Calculated properties

monoclinic PdNa3O4 in P2/c; r²SCAN; electrons per atom (filled shells, Pd 4d) 7.7; band centre from the Fermi level (filled shells, Pd 4d) -4.20 eV; electrons per atom (filled shells, O 2p) 5.0; band centre from the Fermi level (filled shells, O 2p) -2.14 eV
monoclinic PtNi8V2 in C2/m; r²SCAN; electrons per atom (filled shells, V 3d) 3.9; band centre from the Fermi level (filled shells, V 3d) -2.58 eV; electrons per atom (filled shells, Ni 3d) 8.8; band centre from the Fermi level (filled shells, Ni 3d) -2.16 eV; electrons per atom (filled shells, Pt 5d) 8.9; band centre from the Fermi level (filled shells, Pt 5d) -4.65 eV
monoclinic Sn2InYBr8 in P2/m; r2SCAN+rVV10; electrons per atom (filled shells, Y 4d) 1.7; electrons per atom (filled shells, In 5s) 1.9; band centre from the valence band top (filled shells, In 5s) -2.45 eV; electrons per atom (filled shells, In 5p) 0.9; electrons per atom (filled shells, Sn 5s) 2.0; band centre from the valence band top (filled shells, Sn 5s) -5.78 eV
tetragonal AuCuBa2N in P4/mmm; r2SCAN+rVV10; electrons per atom (filled shells, N 2p) 4.7; band centre from the Fermi level (filled shells, N 2p) -2.96 eV
tetragonal InRuLa5 in P4/mmm; r²SCAN; electrons per atom (filled shells, La 5d) 2.2; band centre from the Fermi level (filled shells, La 5d) -1.44 eV; electrons per atom (filled shells, La 4f) 0.2; band centre from the Fermi level (filled shells, La 4f) -1.21 eV; electrons per atom (filled shells, Ru 4d) 7.3; band centre from the Fermi level (filled shells, Ru 4d) -2.06 eV
Y6Pt2Te3Se in C2/m; r2SCAN+rVV10; electrons per atom (filled shells, Te 5p) 4.6; band centre from the Fermi level (filled shells, Te 5p) -3.70 eV; electrons per atom (filled shells, Se 4p) 4.7; band centre from the Fermi level (filled shells, Se 4p) -4.51 eV
orthorhombic VAgSe2 in Pbcm; r²SCAN; electrons per atom (filled shells, Ag 4d) 9.8; band centre from the valence band top (filled shells, Ag 4d) -4.45 eV; electrons per atom (filled shells, V 3d) 3.8; band centre from the valence band top (filled shells, V 3d) -1.88 eV; electrons per atom (filled shells, Se 4p) 4.6; band centre from the valence band top (filled shells, Se 4p) -3.54 eV
Yb2V2O7 in Fd-3m; r2SCAN+U; electrons per atom (filled shells, Yb 5d) 1.1; band centre from the Fermi level (filled shells, Yb 5d) -4.40 eV; electrons per atom (filled shells, Yb 4f) 13.1; band centre from the Fermi level (filled shells, Yb 4f) -2.09 eV; electrons per atom (filled shells, V 3d) 2.9; band centre from the Fermi level (filled shells, V 3d) -3.58 eV
La2Ga2Si in C2/m; r²SCAN; electrons per atom (filled shells, La 5d) 2.2; band centre from the Fermi level (filled shells, La 5d) -1.83 eV; electrons per atom (filled shells, La 4f) 0.1; band centre from the Fermi level (filled shells, La 4f) -1.52 eV; electrons per atom (filled shells, Ga 4s) 1.1; band centre from the Fermi level (filled shells, Ga 4s) -6.43 eV
hexagonal SnSc4SiC2 in P-6m2; r²SCAN; electrons per atom (filled shells, Sc 3d) 1.7; electrons per atom (filled shells, Sn 5s) 1.5; band centre from the Fermi level (filled shells, Sn 5s) -7.04 eV; electrons per atom (filled shells, Sn 5p) 2.9; electrons per atom (filled shells, Si 3p) 3.0; band centre from the Fermi level (filled shells, Si 3p) -2.00 eV
orthorhombic Sn5Rh6Ca3 in Pmmn; r²SCAN; electrons per atom (filled shells, Rh 4d) 8.6; band centre from the Fermi level (filled shells, Rh 4d) -2.31 eV; electrons per atom (filled shells, Sn 5s) 1.5; band centre from the Fermi level (filled shells, Sn 5s) -7.79 eV; electrons per atom (filled shells, Sn 5p) 2.8; band centre from the Fermi level (filled shells, Sn 5p) -3.03 eV
GdSbAt6 in C2; r2SCAN+rVV10; electrons per atom (filled shells, Sb 5p) 2.5; band centre from the valence band top (filled shells, Sb 5p) -3.43 eV; electrons per atom (filled shells, At 6p) 5.2; band centre from the valence band top (filled shells, At 6p) -1.61 eV
trigonal RhHgCsF6 in P312; r²SCAN; electrons per atom (filled shells, F 2p) 5.6; band centre from the valence band top (filled shells, F 2p) -4.16 eV
tetragonal RuYLa2Ca in P4/mmm; r²SCAN; electrons per atom (filled shells, La 5d) 2.3; band centre from the Fermi level (filled shells, La 5d) -1.61 eV; electrons per atom (filled shells, La 4f) 0.2; band centre from the Fermi level (filled shells, La 4f) -1.55 eV; electrons per atom (filled shells, Y 4d) 1.8; band centre from the Fermi level (filled shells, Y 4d) -1.47 eV
tetragonal CuY2Sb4 in P-4m2; r2SCAN+rVV10; electrons per atom (filled shells, Y 4d) 2.2; band centre from the Fermi level (filled shells, Y 4d) -2.58 eV; electrons per atom (filled shells, Cu 3d) 9.7; band centre from the Fermi level (filled shells, Cu 3d) -3.64 eV; electrons per atom (filled shells, Sb 5s) 1.6; band centre from the Fermi level (filled shells, Sb 5s) -9.36 eV
monoclinic Ga2PdNi in P2_1; r²SCAN; electrons per atom (filled shells, Ni 3d) 8.9; band centre from the Fermi level (filled shells, Ni 3d) -1.75 eV; electrons per atom (filled shells, Pd 4d) 9.2; band centre from the Fermi level (filled shells, Pd 4d) -3.74 eV; electrons per atom (filled shells, Ga 4s) 1.1; band centre from the Fermi level (filled shells, Ga 4s) -6.89 eV